First-principles data

According to LDA, the wurtzite indium monophosphide (10-10) surface (7.1 Å thick film) has a surface formation energy of 0.7 J/m2. When InP (F-43m) is measured, the surface energy is 0.86 J/m² (single crystal, (110) face, indentation bend fracture).